First-principles data

| compound | symmetry | case | method | total energy per atom referenced to zero strain [meV atom⁻¹] | mean in-plane normal stress in the tension-positive convention [GPa] |
|---|---|---|---|---|---|
| lead tin fluoride | C222₁ | +1% biaxial strain parallel to (010) | r²SCAN | 0.342 | 0.853 |